First-principles data

Within r2SCAN+rVV10, triclinic ZnIn$_{2}$Te$_{2}$Se$_{2}$ [P1, triclinic] is found to have a root-mean-square displacement of zinc atoms along a at 298 K of 0.129 Å, an rms vibrational amplitude of Zn in the b direction at 298 K of 0.128 Å, a Zn c-axis RMS displacement at 298 K of 0.126 Å, a root-mean-square displacement of indium atoms along a at 298 K of 0.124 Å, an rms vibrational amplitude of In in the b direction at 298 K of 0.123 Å and an In c-axis RMS displacement at 298 K of 0.118 Å.

Within r2SCAN+rVV10, tetragonal SrInAlTe$_{4}$ [P4/nbm, tetragonal] is found to have a Sr c-axis RMS displacement at 298 K of 0.155 Å, a Sr RMS displacement ⊥ c at 298 K of 0.124 Å, an In c-axis RMS displacement at 298 K of 0.094 Å, an In RMS displacement ⊥ c at 298 K of 0.135 Å, an Al c-axis RMS displacement at 298 K of 0.106 Å and an Al RMS displacement ⊥ c at 298 K of 0.123 Å.

Within r²SCAN, LiZnPS4 [I-4] is found to have a S c-axis RMS displacement at 298 K of 0.133 Å and a S RMS displacement ⊥ c at 298 K of 0.113 Å.

hexagonal Nd$_{3}$BeCrS$_{7}$ [P6$_{3}$, hexagonal] was studied in r²SCAN, where its S c-axis RMS displacement at 298 K equals 0.087 Å and its S RMS displacement ⊥ c at 298 K equals 0.090 Å.

Sr3GaN3 [P63/m] was studied in r²SCAN, where its Sr c-axis RMS displacement at 298 K equals 0.085 Å, its Sr RMS displacement ⊥ c at 298 K equals 0.086 Å, its Ga c-axis RMS displacement at 298 K equals 0.082 Å, its Ga RMS displacement ⊥ c at 298 K equals 0.075 Å, its N c-axis RMS displacement at 298 K equals 0.098 Å and its N RMS displacement ⊥ c at 298 K equals 0.086 Å.

Within r²SCAN, orthorhombic Li$_{2}$PdO$_{2}$ [Immm, orthorhombic] is found to have a root-mean-square displacement of lithium atoms along a at 298 K of 0.112 Å, an rms vibrational amplitude of Li in the b direction at 298 K of 0.095 Å, a Li c-axis RMS displacement at 298 K of 0.115 Å, a root-mean-square displacement of palladium atoms along a at 298 K of 0.057 Å, an rms vibrational amplitude of Pd in the b direction at 298 K of 0.084 Å and a Pd c-axis RMS displacement at 298 K of 0.066 Å.

monoclinic CrSb$_{2}$S$_{6}$ [C2/m, monoclinic] was studied in r2SCAN+rVV10, where its root-mean-square displacement of chromium atoms along a at 298 K equals 0.092 Å, its rms vibrational amplitude of Cr in the b direction at 298 K equals 0.076 Å, its Cr c-axis RMS displacement at 298 K equals 0.091 Å, its root-mean-square displacement of antimony atoms along a at 298 K equals 0.103 Å, its rms vibrational amplitude of Sb in the b direction at 298 K equals 0.080 Å and its Sb c-axis RMS displacement at 298 K equals 0.105 Å.

Within r2SCAN+rVV10, orthorhombic InOBr [Pmmn, orthorhombic] is found to have a root-mean-square displacement of indium atoms along a at 298 K of 0.078 Å, an rms vibrational amplitude of In in the b direction at 298 K of 0.074 Å, an In c-axis RMS displacement at 298 K of 0.110 Å, a root-mean-square displacement of oxygen atoms along a at 298 K of 0.086 Å, an rms vibrational amplitude of O in the b direction at 298 K of 0.075 Å and an O c-axis RMS displacement at 298 K of 0.117 Å.

rhombohedral In$_{7}$Te$_{10}$ [R32, rhombohedral] was studied in r2SCAN+rVV10, where its In c-axis RMS displacement at 298 K equals 0.133 Å, its In RMS displacement ⊥ c at 298 K equals 0.141 Å, its Te c-axis RMS displacement at 298 K equals 0.153 Å and its Te RMS displacement ⊥ c at 298 K equals 0.143 Å.

Within r²SCAN, triclinic Li$_{2}$Mg$_{2}$Si$_{4}$O$_{11}$ [P$\bar{1}$, triclinic] is found to have a root-mean-square displacement of silicon atoms along a at 298 K of 0.068 Å, an rms vibrational amplitude of Si in the b direction at 298 K of 0.071 Å, a Si c-axis RMS displacement at 298 K of 0.066 Å, a root-mean-square displacement of oxygen atoms along a at 298 K of 0.095 Å, an rms vibrational amplitude of O in the b direction at 298 K of 0.092 Å and an O c-axis RMS displacement at 298 K of 0.087 Å.

Within r2SCAN+rVV10, Ba3SnP3 [P21/c] is found to have a root-mean-square displacement of barium atoms along a at 298 K of 0.128 Å, an rms vibrational amplitude of Ba in the b direction at 298 K of 0.125 Å, a Ba c-axis RMS displacement at 298 K of 0.119 Å, a root-mean-square displacement of tin atoms along a at 298 K of 0.098 Å, an rms vibrational amplitude of Sn in the b direction at 298 K of 0.093 Å and a Sn c-axis RMS displacement at 298 K of 0.089 Å.

Within r2SCAN+U, triclinic CaCrP$_{2}$O$_{7}$ [P$\bar{1}$, triclinic] is found to have a root-mean-square displacement of phosphorus atoms along a at 298 K of 0.072 Å, an rms vibrational amplitude of P in the b direction at 298 K of 0.065 Å, a P c-axis RMS displacement at 298 K of 0.090 Å, a root-mean-square displacement of oxygen atoms along a at 298 K of 0.094 Å, an rms vibrational amplitude of O in the b direction at 298 K of 0.088 Å and an O c-axis RMS displacement at 298 K of 0.118 Å.